- cubic In₂O₃, (N_{O}–Fᵢ) defect complex, charge -1, spin 1/2, about C1 symmetry, nucleus: In with 5 O at 2.14 to 2.29 Å and 1 N at 2.18 Å, 2.18 Å from the atom with the most spin: r²SCAN on HSE06 geometries (remark: a lower, rearranged state exists; the sign means little, as η is near 1) ¹¹⁵In nuclear quadrupole coupling constant 85.0 MHz
- InGaZnO4 (P2/m), W on In's site next to a vacancy of Zn, Ga and Zn ordered in rows, charge +2, spin 1/2, on the In site with 6 O at a mean 2.19 Å, about C1 symmetry, nucleus: In with 6 O at 2.13 to 2.29 Å, 3.27 Å from the atom with the most spin: HSE06 (remark: not fully relaxed) ¹¹⁵In nuclear quadrupole coupling constant 197 MHz, asymmetry of the EFG tensor 0.20, Voronoi spin population of the atom -0.001 electrons, Ns↑ − Ns↓ in the atom's PAW sphere -0.001 electrons, l = 1 component of the spin population in the atom's PAW sphere -0.001 electrons